Within r2SCAN+rVV10, the etch step (*Ge)(*GeF)2GeF + H2O(g) → (*Ge)(*GeF)GeF(OH) + *GeHF (H2O breaking the Ge-Ge chain bond) on Ge(110), with one F on each top Ge atom (1.36 nm² cell) is found to have a new Ge-O bond length in the product of 1.77 Å and a new Ge-H bond length in the product of 1.52 Å.